First-principles data

When BeZnTe2 [#122] is calculated with r2SCAN+rVV10, the elastic stiffness constant C11 is 87.5 GPa, the elastic stiffness constant C12 is 41.8 GPa, the elastic stiffness constant C13 is 41.4 GPa, the elastic stiffness constant C33 is 84.7 GPa, the elastic stiffness constant C44 is 42.3 GPa and the elastic stiffness constant C66 is 42.8 GPa.
When V3Ba5O12Cl apatite is calculated with r²SCAN, the elastic stiffness constant C11 is 92.6 GPa, the elastic stiffness constant C12 is 35.5 GPa, the elastic stiffness constant C13 is 44.7 GPa, the elastic stiffness constant C33 is 123 GPa and the elastic stiffness constant C44 is 29.0 GPa.
We ran r²SCAN on RhSm3 [#62] and found that its elastic stiffness constant C44 is 1.4 GPa, its elastic stiffness constant C55 is 24.6 GPa and its elastic stiffness constant C66 is 25.6 GPa.
We ran r²SCAN on RuPdO4 [#14] and found that its elastic stiffness constant C11 is 303 GPa, its elastic stiffness constant C12 is 192 GPa, its elastic stiffness constant C13 is 153 GPa, its elastic stiffness constant C22 is 299 GPa, its elastic stiffness constant C23 is 186 GPa and its elastic stiffness constant C33 is 409 GPa.
We ran r²SCAN on TiNi4Cu3 [I4/mmm] and found that its elastic stiffness constant C11 is 252 GPa, its elastic stiffness constant C12 is 152 GPa, its elastic stiffness constant C13 is 172 GPa, its elastic stiffness constant C33 is 230 GPa, its elastic stiffness constant C44 is 106 GPa and its elastic stiffness constant C66 is 107 GPa.
We ran r²SCAN on Hf2Rh3Ir3 [Pmmm] and found that its elastic stiffness constant C44 is 189 GPa, its elastic stiffness constant C55 is 189 GPa and its elastic stiffness constant C66 is 195 GPa.
When CaBa2Te3 [#164] is calculated with r2SCAN+rVV10, the elastic stiffness constant C11 is 59.3 GPa, the elastic stiffness constant C12 is 19.0 GPa, the elastic stiffness constant C13 is 26.0 GPa, the elastic stiffness constant C33 is 55.4 GPa, the elastic stiffness constant C44 is 28.9 GPa and the elastic stiffness constant C14 is 10.0 GPa.
We ran r²SCAN on MoLuO4Br [#2] and found that its elastic stiffness constant C24 is 5.6 GPa, its elastic stiffness constant C25 is -3.2 GPa, its elastic stiffness constant C26 is 1.4 GPa, its elastic stiffness constant C34 is 3.1 GPa, its elastic stiffness constant C35 is 3.4 GPa and its elastic stiffness constant C36 is 1.6 GPa.
We ran r²SCAN on Be2BaSi2O7 [#62] and found that its elastic stiffness constant C11 is 203 GPa, its elastic stiffness constant C12 is 56.7 GPa, its elastic stiffness constant C13 is 47.7 GPa, its elastic stiffness constant C22 is 163 GPa, its elastic stiffness constant C23 is 35.2 GPa and its elastic stiffness constant C33 is 199 GPa.
When Ca5Sr5Ba2 [#12] is calculated with r²SCAN, the elastic stiffness constant C44 is 10.2 GPa, the elastic stiffness constant C55 is 9.1 GPa, the elastic stiffness constant C66 is 11.9 GPa, the elastic stiffness constant C15 is -0.2 GPa, the elastic stiffness constant C25 is -0.2 GPa and the elastic stiffness constant C35 is 0.2 GPa.
We ran r²SCAN on Ga2Sr4O7 [#14] and found that its elastic stiffness constant C44 is 30.1 GPa, its elastic stiffness constant C55 is 46.0 GPa, its elastic stiffness constant C66 is 51.0 GPa, its elastic stiffness constant C15 is -1.8 GPa, its elastic stiffness constant C25 is -4.1 GPa and its elastic stiffness constant C35 is -7.4 GPa.
We ran r²SCAN on PdMoHf2 [#123] and found that its elastic stiffness constant C11 is 259 GPa, its elastic stiffness constant C12 is 135 GPa, its elastic stiffness constant C13 is 108 GPa, its elastic stiffness constant C33 is 258 GPa, its elastic stiffness constant C44 is 54.5 GPa and its elastic stiffness constant C66 is 56.9 GPa.
When C6N2Se2S2Cl2 [P21/c] is calculated with r2SCAN+rVV10, the elastic stiffness constant C44 is 7.6 GPa, the elastic stiffness constant C55 is 5.7 GPa, the elastic stiffness constant C66 is 20.4 GPa, the elastic stiffness constant C15 is 1.8 GPa, the elastic stiffness constant C25 is 1.4 GPa and the elastic stiffness constant C35 is -2.9 GPa.
We ran r2SCAN+rVV10 on BiCdSb [#1] and found that its elastic stiffness constant C24 is -1.2 GPa, its elastic stiffness constant C25 is -0.3 GPa, its elastic stiffness constant C26 is 4.2 GPa, its elastic stiffness constant C34 is -2.4 GPa, its elastic stiffness constant C35 is 0.4 GPa and its elastic stiffness constant C36 is 0.0 GPa.
When SnBaTe2 [#14] is calculated with r2SCAN+rVV10, the elastic stiffness constant C11 is 59.6 GPa, the elastic stiffness constant C12 is 12.5 GPa, the elastic stiffness constant C13 is 7.6 GPa, the elastic stiffness constant C22 is 37.2 GPa, the elastic stiffness constant C23 is 2.1 GPa and the elastic stiffness constant C33 is 55.5 GPa.
When BiIn2Ag [#160] is calculated with r2SCAN+rVV10, the elastic stiffness constant C11 is 72.3 GPa, the elastic stiffness constant C12 is 47.7 GPa, the elastic stiffness constant C13 is 43.6 GPa, the elastic stiffness constant C33 is 68.0 GPa, the elastic stiffness constant C44 is 15.1 GPa and the elastic stiffness constant C14 is -5.4 GPa.
We ran r²SCAN on Zn4Mg2Y [#71] and found that its elastic stiffness constant C11 is 67.1 GPa, its elastic stiffness constant C12 is 44.3 GPa, its elastic stiffness constant C13 is 43.0 GPa, its elastic stiffness constant C22 is 142 GPa, its elastic stiffness constant C23 is 24.7 GPa and its elastic stiffness constant C33 is 141 GPa.
When Cu2PtAl [I-4m2] is calculated with r²SCAN, the elastic stiffness constant C11 is 224 GPa, the elastic stiffness constant C12 is 151 GPa, the elastic stiffness constant C13 is 171 GPa, the elastic stiffness constant C33 is 224 GPa, the elastic stiffness constant C44 is 81.0 GPa and the elastic stiffness constant C66 is 88.9 GPa.
When InIrO4 [P21/c] is calculated with r²SCAN, the elastic stiffness constant C46 is -41.2 GPa.
We ran r²SCAN on LaHf2Sn [Cmcm] and found that its elastic stiffness constant C11 is 115 GPa, its elastic stiffness constant C12 is 46.0 GPa, its elastic stiffness constant C13 is 62.5 GPa, its elastic stiffness constant C22 is 130 GPa, its elastic stiffness constant C23 is 45.5 GPa and its elastic stiffness constant C33 is 114 GPa.
We ran r2SCAN+U on olivine NiLiAsO4 and found that its elastic stiffness constant C44 is 52.2 GPa, its elastic stiffness constant C55 is 59.7 GPa and its elastic stiffness constant C66 is 62.7 GPa.
We ran r²SCAN on PtRhCoNb [#47] and found that its elastic stiffness constant C11 is 349 GPa, its elastic stiffness constant C12 is 174 GPa, its elastic stiffness constant C13 is 188 GPa, its elastic stiffness constant C22 is 417 GPa, its elastic stiffness constant C23 is 176 GPa and its elastic stiffness constant C33 is 367 GPa.
We ran r²SCAN on SrGeV2O8 [P-3] and found that its elastic stiffness constant C15 is 3.5 GPa.
When AlNi2Dy2 [#71] is calculated with r²SCAN, the elastic stiffness constant C44 is 22.7 GPa, the elastic stiffness constant C55 is 36.4 GPa and the elastic stiffness constant C66 is 55.9 GPa.